Computed values

When ZrW2AlC4 [C2/m] is calculated with BLYP, the electronic DOS in a window of about ±0.2 eV centered on the Fermi energy is 0.326 states/eV per atom.